Computed values

## zinc-blende GaAs (F-43m), interstitial O, charge 0, C1 symmetry
r2SCAN meta-GGA results
d(O–As) at the defect (64-atom host supercell, 1 k-point): 1.760 Å
total magnetic moment (spin contribution): 0 μB